First-principles data

Nb6Mn4AgPd (I4/mmm) by DFT-r2SCAN => formation energy per atom 0.06 eV per atom
GaB3N3As (R3m) by BEEF-vdW => formation energy per atom -0.16 eV per atom
ordered InP0.875As0.125 (P3m1) by PET-OMat-S (machine-learned potential) => formation energy per atom -0.23 eV per atom
CuW2Ta2 (C2/m) by DFT-HSE06 => formation energy per atom 0.22 eV per atom
Bi3SbSe3Te3 (R3m) by optPBE-vdW => formation energy per atom -0.29 eV per atom
dinickel silicide (P4/nmm) by DFT-PBEsol => formation energy per atom -0.55 eV per atom [experimental value: Ni2Si (orthorhombic, Pnma): formation enthalpy = -34.1 kcal/mol, or -0.493 eV/atom (298 K)]
ordered CdS0.875Se0.125 (P3m1) by DFT-HSE06 (remark: doubtful: it includes the strain energy of another functional's geometry) => formation energy per atom -0.74 eV per atom
Be2Cd2SeS3 (Pm) by OFR2 => formation energy per atom -0.84 eV per atom
Ni2Co2Ru (R-3m) by DFT-r2SCAN => formation energy per atom 0.11 eV per atom
InBr2I (P63/mmc) by DFT-PBEsol => formation energy per atom -0.48 eV per atom
La2OTeS (Ima2) by SCAN+rVV10 => formation energy per atom -2.75 eV per atom
MoHfS3Te (P3m1) by DFT-HSE06 (remark: doubtful: it includes the strain energy of another functional's geometry) => formation energy per atom -1.00 eV per atom